orthorhombic PdLa3 [Cmcm], neutral La_Pd, 24-site supercell, μ_Pd at the Pd-rich limit | MACE-MPA-0 (machine-learned potential) | defect formation energy 2.87 eV
monoclinic Sc8Se3S4 [C2/m], neutral V_Sc (next to 3 S and 2 Se), 30-atom simulation cell, with respect to the elemental phases | GGA-PBEsol | defect formation energy 1.40 eV